Computed values

Formula; Symmetry; System; Method; Remark; Result
wurtzite aluminum nitride; P6₃mc; substitutional carbon impurity at the nitrogen site paired with a substitutional hafnium impurity at the aluminum site, charge -1, spin 1/2, about Cs symmetry, nucleus: Hf with 1 C at 2.05 Å and 3 N at 2.06 to 2.14 Å, part of the defect and with the most spin; HSE06; "hardly checked against measurements for such a metal; the orbital term is left out, and may be large; the isotropic part lacks core polarization"; "¹⁷⁷Hf principal hyperfine coupling constant (smallest in magnitude) 63.5 MHz; intermediate-magnitude principal value of the ¹⁷⁷Hf hyperfine tensor 67.6 MHz; principal component of A(¹⁷⁷Hf) with the largest absolute value 136 MHz"
nitrogen vacancy near the SiO₂/GaN(1-100) interface; -; interface 1, 1.7 Å into GaN, 4×Ga coordination; HSE06; "one site in one model; one charge is only metastable; the defect moves or rebonds away from this site; this method missed its lab check; includes rebonding"; "ε_vert(0→+1) − E_VBM(GaN) 1.86 eV; Franck-Condon relaxation energy in charge state +1 after the vertical transition from 0 2.10 eV; 1D configuration coordinate offset ΔQ, charge states +1/0 11.9 amu^½ Å"